Q: What does r²SCAN give for Nb2Ba5O9 (#194)?
A: The calculated VBM–CBM gap is 0.29 eV.

Q: What does r²SCAN give for IrLaCa3 (#221)?
A: The mean imaginary relative permittivity ε″ due to interband transitions in the 800–2500 nm range is 25.0, the mean absorption cross section per unit volume of a small sphere in water at wavelengths from 700 to 1350 nm is 7.7 μm² per μm³ and the mean absorption cross section per unit volume of a small sphere in water at wavelengths from 400 to 700 nm is 18.8 μm² per μm³.

Task: estimate the r²SCAN result for Ga2Zn9Na (#141).
Answer: logarithmic average phonon frequency ω_log in r2SCAN 9.7 meV, clean-limit London penetration depth (r2SCAN) 52 nm, ξ_clean (r²SCAN) 1015 nm and r2SCAN product λ⟨ω²⟩ of EPC constant and mean square phonon frequency 91 meV²

Q: What does r²SCAN give for AlScO3 (#160)?
A: The r2SCAN high-frequency relative permittivity is 3.75.

Task: estimate the r2SCAN+rVV10 result for the (1 1 0) facet of Y2Ge2O7 (#12).
Answer: surface energy per unit area 1.15 J m⁻²

Task: estimate the r²SCAN result for the (11-20) facet of Pd6Ti3CaSr2Sb6 (#164).
Answer: work function φ 4.09 eV

Q: What does r2SCAN+rVV10 give for LiLuMg18Se16S4 (P4/m)?
A: The magnetic moment is 0.00 μ_B/atom.

Q: What does r2SCAN+U give for VCa3O4 (#221)?
A: The maximum local moment m_max is 2.38 Bohr magnetons, the magnetisation μ_0M is 0.00 T and the energetic preference for ferromagnetism over the lowest-lying alternative ordering is -59 meV per magnetic atom.

Task: estimate the the Bethe-Salpeter equation (on r2SCAN's bands) result for W2SmCsO8 (#15).
Answer: S_1 exciton binding energy (BSE) 1.067 eV, E(S_1) − E(T_1) 439.8 meV, oscillator strength f of the lowest-energy bright exciton, maximized over light polarization 0.6 per nm³, total oscillator strength of the lowest bright exciton 0.19 per nm³, splitting between the lowest singlet and the first non-dark singlet 67 meV and E(first bright exciton) − E(S_1) 231 meV

Task: estimate the r2SCAN, at 0 K, by one route result for Ti4HgPb3O12 (#107).
Answer: P_sp 107.4 μC cm⁻²

Q: What does HSE give for α-Li2O?
A: The calculated direct gap E_g^dir is 7.10 eV.

Q: What does r²SCAN give for Y3Ge7 (Cmmm)?
A: The spectral bandwidth of optical hyperbolicity is 0.00 eV, the CIELAB chroma is 3, the CIELAB L* is 83, the a* value is 2, the colour coordinate b* is 1 and the smallest eigenvalue of the plasma frequency tensor is 2.74 eV.

Q: What does r²SCAN give for InMg2LiSb4 (#7) (temperature: 300)?
A: The LTC in the direction of easiest heat flow at 300 K from the phonon Boltzmann equation at the r2SCAN level is 2.31 W/(m·K), the average LTC at 300 K excluding isotope scattering, from r2SCAN Boltzmann transport calculations is 1.72 W/(m·K), the four-phonon scattering fraction for heat-carrying modes at 300 K from the Boltzmann transport equation with r2SCAN is 8.8 %, the phonon mean free path at which the normalized cumulative κ_L reaches 0.5 (BTE with r2SCAN, T = 300 K) is 71.0 nm, the κ_L along a at 300 K (BTE, r2SCAN) is 2.30 W/(m·K) and the lattice thermal cond. κ_latt ∥ b (T = 300 K, r2SCAN, Boltzmann eq.) is 1.31 W/(m·K).

Task: estimate the r²SCAN result for the (1 1 0) facet of ZrLu2N3 (#139).
Answer: work function φ 1.89 eV

Q: What does r²SCAN give for InNbO3 (R3m)?
A: The D_calc is 6.19 g cm⁻³, the E_compound − E_competing phases is 180 meV per atom and the cohesive energy is 5.64 eV atom⁻¹.

Q: What does r²SCAN give for MnFeCoAl2B2 (P2/m)?
A: The formation enthalpy is -0.40 eV atom⁻¹.

Task: estimate the r²SCAN result for Hf27N26 (Fm-3m).
Answer: formation enthalpy -1.85 eV atom⁻¹

Task: estimate the HSE result for Y7O6F9 (#7) (temperature: 300).
Answer: HSE06 BTE lattice thermal conductivity κ_L in the best-conducting direction at 300 K 2.48 W/(m·K), average isotopically pure lattice thermal conductivity at 300 K (BTE, HSE06) 2.06 W/(m·K), proportion of heat-carrying phonon scattering due to 4-phonon interactions at 300 K (Peierls-Boltzmann equation, HSE06 hybrid functional) 8.0 %, phonon mean free path at 50% cumulative lattice thermal conductivity at 300 K (BTE, HSE06) 6.5 nm, lattice thermal conductivity κ_a at 300 K (Boltzmann transport, HSE06 hybrid functional) 1.86 W/(m·K) and HSE06-BTE κ_l ∥ b at 300 K 1.84 W/(m·K)

Task: estimate the r²SCAN result for Ti5N2 (#15).
Answer: rigidity modulus 97 GPa and elastic modulus (E) 247 GPa

Task: estimate the r²SCAN result for Ni3MgGe2 (#183).
Answer: formation enthalpy -0.29 eV atom⁻¹

Q: What does r²SCAN give for SnPtCe (#216)?
A: The formation enthalpy is -1.05 eV atom⁻¹.

Task: estimate the r2SCAN+rVV10 result for SnHgAg2Te4 (#82).
Answer: D_calc 6.51 g cm⁻³, E_compound − E_competing phases 16 meV per atom and cohesive energy 2.71 eV atom⁻¹

Task: estimate the r²SCAN result for WGe2 (#62) (non-spin-polarized).
Answer: formation enthalpy 0.07 eV atom⁻¹

Q: What does HSE give for BaSrInSbO6 (P21)?
A: The V/N is 13.8 Å3/atom.

Q: What does HSE give for Ag4La4Tl2Te9 (#12) (temperature: 300)?
A: The c-axis lattice thermal conductivity at 300 K from the Boltzmann transport equation with HSE06 is 0.26 W/(m·K).

Task: estimate the Boltzmann equation in r2SCAN+U result for MnAl2O4 (Pnma).
Answer: relative contribution of phonon coherences to the lattice thermal conductivity at 300 K (BTE, r2SCAN+U) 6.38 % and r2SCAN+U BTE mode-averaged phonon linewidth normalized by frequency at 300 K 1.55 %

Q: What does r²SCAN give for ScGeO (P4/nmm) (spin-orbit: if heavy)?
A: The electrical resistivity due to phonon scattering at 300 K in the direction of highest conductivity (r²SCAN plus any spin-orbit coupling correction) is 8.38 uOhm cm, the resistivity along the most resistive direction divided by that along the least resistive (r²SCAN, any spin-orbit correction included) is 74.10, the phonon contribution to the resistivity at 77 K from Ziman's formula with the r2SCAN functional and any spin-orbit coupling (SOC) correction is 1.90 uOhm cm, the (1/ρ)(dρ/dT) of the phonon-limited resistivity at 300 K in r2SCAN with any SOC correction is 0.365 % per K, the Drude momentum relaxation time of electrons at 300 K in r2SCAN, with any spin-orbit coupling correction included is 9.0 fs and the r2SCAN plasma energy including any spin-orbit correction is 6.60 eV.

Q: What does r2SCAN+rVV10 give for PbTlCs2F6 (#225)?
A: The calculated VBM–CBM gap is 0.00 eV.

Q: What does r²SCAN give for Co4Mn2HfSc (#123)?
A: The V/N is 13.5 Å3/atom.

Q: What does r2SCAN+rVV10 give for Sc4Mg4O3 (F-43m)?
A: The V/N is 19.4 Å3/atom.

Task: estimate the r²SCAN result for the (101) surface of AgCd2AlS4 (I-42m).
Answer: surface energy per unit area 0.50 J m⁻²

Q: What does r2SCAN+rVV10 with independent particles and G0W0's gap, at long wavelengths give for GaLiAs4 (#14) (gap: G0W0, wavelength: 589, thickness: 30)?
A: The zero-frequency IPA refractive index n(0) is 3.01 and the long-wavelength birefringence in the independent-particle approximation is 0.092.